Computed values

compound, space group, case, theory, remark, result
Bi₂AuRuO₆, "R3, no. 146", -, AM05, -, density of states within about 0.2 eV of the Fermi level 0.504 states/eV per atom; largest spin moment on one atom 0.000 μB
Ti₃S₃Se₂Te, "R3, no. 146", "under uniaxial strain of +3.6% in the [0001] direction, other dimensions fixed", rVV10, -, lowest optical phonon at the zone centre (negative if imaginary) 91.87 cm⁻¹
AgPdYMg, "F4̄3m, no. 216", -, SevenNet-0 (machine-learned potential), -, formation energy -0.6 eV per atom
InGaPBi, "P3m1, no. 156", lattice parameters set to InGaPSb values, r²SCAN, -, mean distance to the nearest neighbour 2.476 Å; mean distance from the Bi site to its 4 nearest neighbours 2.701 Å
Lu4CS3, I4/mmm, -, HSE06, without LO-TO splitting, highest zone-center phonon frequency 512 cm⁻¹
ordered Cs₀.₅Rb₀.₅LaO₂, "P6̄m2, no. 187", -, N12, doubtful: it includes the strain energy of another functional's geometry, formation energy -2.5 eV per atom
Bi₂MgSrK₂, "P4̄m2, no. 115", -, r²SCAN, -, calculated smallest direct gap 0.942 eV
ZnSiO₃, "Amm2, no. 38", -, r²SCAN, doubtful, hole mass (harmonic mean over directions) 1.850 m_e
ordered In₀.₅Ga₀.₂₅Al₀.₂₅P₀.₇₅Sb₀.₂₅, "Cm, no. 8", "+2% equibiaxial strain in (001), other strain components zero", r²SCAN, without LO-TO splitting, highest zone-center phonon frequency 360 cm⁻¹
GaTi, "Cmcm, no. 63", -, PBEsol, -, calculated band gap 0.0 eV
In₃Zn₃Co₃Zr₂Hf, "Imm2, no. 44", +0.5% isotropic strain within the (001) plane, HSE06, doubtful: the gap is so narrow that the bands may be crossed or inverted, calculated band gap 0.1 eV
Bi₂Ti₂ZrSc, "I4mm, no. 107", -, PBEsol, -, formation energy -0.4 eV per atom
InCu₂Pd₃, "P6̄m2, no. 187", -, PBEsol, -, "elastic constant C33 239.2 GPa; elastic constant C44 42.80 GPa; Drude plasma energy (mean over directions) 5.127 eV; Drude plasma energy (in the basal plane) 5.617 eV; Drude plasma energy (along c) 3.971 eV; resistivity times mean free path, ρλ (mean over directions) 8.585 10⁻¹⁶ Ω m²"
ordered LaTe₀.₅S₀.₅, "P6₃/mmc, no. 194", -, BEEF-vdW, -, volume 30 Å³ per atom
CoCN₂, "P6₃/mmc, no. 194", "-3% equibiaxial strain in (0001), other strain components zero", rMS-RPBEl, -, "density of states within about 0.2 eV of the Fermi level 0.321 states/eV per atom; energy relative to the unstrained cell 15.76 meV/atom; mean in-plane stress, positive in tension -9.210 GPa"
In2Al2AsSb3, P-4m2, -, r²SCAN, -, lattice constant a 4.419 Å; lattice constant c 12.52 Å; density 4.915 g/cm³; mean distance to the nearest neighbour 2.674 Å